DFT results

## tetragonal CuAl3P2Se2 [P-4m2, #115]
vdW-DF-cx results
E_form: -0.58 eV per atom

## SbIr7 [Fm-3m]
r2SCAN meta-GGA results
E_form: 0.07 eV per atom

## orthorhombic titanium orthosilicate [Cmmm, #65]
DFT-LDA results
E_form: -3.17 eV per atom

## trigonal CaTiSeO6 [P312, #149]
r2SCAN meta-GGA results
E_form: -2.25 eV per atom

## orthorhombic Ru3CuAl4 [Pmmm, #47]
r2SCAN meta-GGA results
E_form: -0.70 eV per atom

## hexagonal WTa3Se8 [P-6m2, #187]
HSE06 hybrid DFT results
remark: doubtful: it includes the strain energy of another functional's geometry
E_form: -0.85 eV per atom

## tetragonal Ir5Sn2 [P4/mmm, #123]
GGA-PBEsol results
E_form: 0.23 eV per atom

## rhombohedral InGaMgSe4 [R3m, #160]
r2SCAN meta-GGA results
E_form: -0.83 eV per atom

## rhombohedral La3Au2 [R-3c, #167]
OFR2 results
E_form: -0.59 eV per atom

## V4MnIr5 [P4/mmm]
DFT-LDA results
remark: doubtful: it includes the strain energy of another functional's geometry
E_form: -0.41 eV per atom

## KAg2AsCl6 [R-3]
r2SCAN meta-GGA results
E_form: -0.99 eV per atom

## Hg2SiTe4 [I-42m]
HSE06 hybrid DFT results
E_form: -0.20 eV per atom

## V2Hf2C3 [R3m]
r2SCAN meta-GGA results
E_form: -0.73 eV per atom

## monoclinic CsInSe2 [C2/c, #15]
SevenNet-l3i5+D3(BJ) (machine-learned potential) results
E_form: -0.92 eV per atom

## trigonal Hf2Zr3N4 [P-3m1, #164]
DFT-LDA results
remark: doubtful: it includes the strain energy of another functional's geometry
E_form: -1.92 eV per atom

## Ga3Al2PSb4 [R3m]
HSE06 hybrid DFT results
remark: doubtful: it includes the strain energy of another functional's geometry
E_form: -0.26 eV per atom

## tetragonal NbAu2Co [P4/mmm, #123]
DFT-LDA results
remark: doubtful: it includes the strain energy of another functional's geometry
E_form: 0.18 eV per atom

## monoclinic HfPd2Se6 [C2/m, #12]
r2SCAN-L results
remark: doubtful: it includes the strain energy of another functional's geometry
E_form: -0.65 eV per atom

## Li4NpO5 [I4/m]
SevenNet-0 (machine-learned potential) results
E_form: -2.46 eV per atom

## alpha-MoB2 [P6/mmm]
DFT-LDA results
E_form: -0.35 eV per atom
lab value: formation enthalpy = -96.2 kJ/mol (hexagonal, 298 K)

## tetragonal FeTi2Ga2 [P4/mbm, #127]
PET-OMat-S (machine-learned potential) results
E_form: -0.30 eV per atom

## orthorhombic RhPtCuAl3 [Pmm2, #25]
WC results
remark: doubtful: it includes the strain energy of another functional's geometry
E_form: -0.26 eV per atom

## orthorhombic Mn3CuAl4 [Pmmm, #47]
GGA-PBEsol results
E_form: -0.22 eV per atom

## tetragonal RuPt3Al4 [P4/mmm, #123]
DFT-LDA results
remark: doubtful: it includes the strain energy of another functional's geometry
E_form: -0.92 eV per atom